With HSE06-D3(BJ) on r²SCAN+rVV10 geometries, we obtain for a bilayer of GaSe-type GaInS2 (S-Ga-In-S from the bottom) on SnSe2 in AbC CbbC stacking (stacking sequence read from the bottom up, capital letters denote anions, lattice-matched by strain) (remark: not checked against measurements; sensitive to the layer spacing, which this method didn't relax) an energy relative to AbC AccA stacking of 105.33 meV per unit cell.
With HSE06-D3(BJ) on r²SCAN+rVV10 geometries, we obtain for a bilayer of GaSe-type Ga2SSe (S-Ga-Ga-Se from the bottom) on SnS2 midway between AbC AccA and AbC BaaB stacking (stacking sequence read from the bottom up, capital letters denote anions, lattice-matched by strain) (remark: not checked against measurements; sensitive to the layer spacing, which this method didn't relax) an energy relative to AbC AccA stacking of 21.83 meV per unit cell.
Calculations on an antiparallel bilayer of GaSe-type InS on ZrSe2 with its upper layer shifted 5/6 of the cell's long diagonal from AbC CbbC stacking (planes lettered upward from the bottom, anions in caps, common lattice by strain, AbC AccA at slide fraction 1/3) with r²SCAN+rVV10 (remark: not checked against measurements) yield an energy relative to AbC AccA stacking of 52.59 meV per unit cell, a vdW gap d_vdW (atomic plane to atomic plane) of 3.452 angstrom and a potential step ΔV (upper minus lower vacuum) of 44.1 mV.
With optB86b-vdW, we obtain for a bilayer of GaSe-type GaInSe2 (Se-In-Ga-Se from the bottom) on SnSe2 in AbC BaaB stacking (stacking sequence read from the bottom up, capital letters denote anions, lattice-matched by strain) (remark: not checked against measurements; sensitive to the choice of valence shells) an energy relative to AbC AccA stacking of 10.85 meV per unit cell and a vdW gap d_vdW (atomic plane to atomic plane) of 3.072 angstrom.